Simulation summary

formula & symmetry & system & theory & remark & result \\
\hline
gas-phase dissociative electron attachment e⁻ + Te(NH2)(NHtBu) → Te(NH2) + NHtBu⁻ & - & - & PBE0-D3(BJ)//ωB97X-D3(BJ) & not checked against measurements & E$_{th}$ (thermochemical, 0 K) 1.47 eV \\
α-quartz germanium(IV) oxide & - & S replacing O (S$_\text{O}$), total magnetization (μB): 0 for q = +2, 1 for q = +1, metastable minimum for q = +2 & r²SCAN & the same atoms are lower as another defect; other motions may carry the capture; the carrier changes its orbital on the way; one vibration describes it poorly; from an extrapolated curve; such barriers missed their lab check, and real ones can be far lower & Marcus activation energy for electron capture by the defect in charge state +2 0.33 eV \\
Ni$_{2}$Al$_{3}$ & P$\bar{3}$m1, No. 164 & S interstitial (S$_\text{i}$), S on the Ni site with the host atom pushed off it, p(S$_{2}$) = 1 bar, assuming no compound formation & r²SCAN & not checked against measurements; the lowest interstitial has a host atom off its site, which may take a high barrier to reach; in the undisturbed crystal it would dissolve less, bind to vacancies more strongly and perhaps move faster & log10 of the sulfur solubility (atoms per host atom) at 100 °C -14.8; log10 of the sulfur solubility (atoms per host atom) at 400 °C -10.2; log10 of the sulfur solubility (atoms per host atom) at 800 °C -8.0 \\
α-cristobalite SiO2(101) with 4.9 single silanols per nm² & - & band of the Si-O stretch of OH bonded to Al and Si (one mode per cell) at the reacting site after the step Al-O-H* + HfCl4 → Al-O-HfCl3* + HCl (earlier: AlMe3 monomer binds at O-H and loses Me as CH4, then H2O replaces the grafted group's Me with OH, releasing CH4 (twice)), 1.6 nm² cell & GGA-PBEsol & not checked against measurements; the product may have lower forms; rough, from few k-points & absolute IR intensity A per cell (E ∥ surface, both directions summed) 170 km/mol \\
HfO$_{2}$($\bar{1}$11) (monoclinic, hydroxylated, terminal OH 2.3/nm², bridging OH 2.3/nm²) & - & band of the symmetric Hf-O stretch of OH bonded to two Hf (mixed with the bend of OH bonded to two Hf; Hf-O stretch of OH bonded to two Hf; 2 modes per cell) at the reacting site after the step O-H* + HfCl4 → O-HfCl3* + HCl, supercell cross-section 1.3 nm² & GGA-PBEsol & such values missed their lab check in r2SCAN+rVV10; the product may have lower forms; less sure, as it couples to atoms that were held & harmonic vibrational frequency (intensity-weighted average) 482 cm^-1 \\
sphalerite-type cadmium(II) telluride & - & Ge replacing Te (Ge$_\text{Te}$), using elemental reference phases for the atomic chemical potentials & HSE & not checked against measurements & E$_{f}$(q = -2, E$_{F}$ = E$_{VBM}$) 5.43 eV \\
the product complex of the gas-phase abstraction RhH(PF3)4 + CH3 → Rh(PF3)4 + CH4 & - & doublet & ωB97X-D3(BJ) & - & S − S(separated reactants) at 298 K and 1 bar -81.7 J/(mol K); net charge of the first reactant fragment from Hirshfeld population analysis 0.05 e; excess of spin-up over spin-down electrons on the first reactant's atoms 0.99 \\
BaTiO$_{3}$–CaTiO$_{3}$ perovskite superlattice with (110) orientation & - & 1+1 cation planes per period, relaxed cell, Amm2 (#38) & DD-PBE0 on r²SCAN+rVV10 geometries & not checked against measurements; functionals give different forms of the perovskite cell & calculated band gap 3.77 eV \\
4H-SiC & P63mc & Tc on Si's site, 4H polytype, charge 0, spin 1/2, on the quasi-cubic site of Si, about C1 symmetry, nucleus: Si with 4 C at 1.87 to 1.89 Å, 3.1 Å from the atom with the most spin & PBEsol on HSE06 geometries & - & spin density integrated over the atom's Voronoi cell 0.011 electrons \\
CH$_{2}$CHCH(ads) → CHCHCH(ads) + H(ads) on the Ir(100) surface & - & - & r²SCAN+rVV10//rev-vdW-DF2 & not checked against measurements & ΔE of reaction with adsorbates at infinite separation -0.63 eV \\
AlN(0001) surface with 3/4 of the topmost Al atoms terminated by OH and the remaining 1/4 by H$_{2}$O & - & Cl atom (no bond to the surface; accepting 3 H bonds from O) of reacted HCl (split into Cl (with no bond to the surface) and H (on O)), surface coverage 1.00 nm⁻² & r²SCAN ΔSCF on r²SCAN+rVV10 geometries & not checked against measurements; the slab has an unscreened polarization field; the surface is metastable, as it has a lower form; other products may be lower & Cl 2p3/2 binding energy shift relative to Cl bonded to H in gas-phase HCl -4.77 eV; Cl 2p3/2 CLS in the initial-state approximation, relative to Cl bonded to H in isolated HCl molecules -2.50 eV; Cl 2p3/2 core-level shift minus its initial-state part, relative to Cl bonded to H in gas-phase HCl -2.27 eV \\
C adatom on Mo(110) already carrying 6.2 I atoms/nm² & - & cell cross-section 1.12 nm^2 & rev-vdW-DF2 & - & q$_{Bader}$(ads) -1.31 e; adsorption-induced work function shift Δφ -0.01 eV; maximum harmonic vibrational wavenumber of the adsorbate 788 cm^-1 \\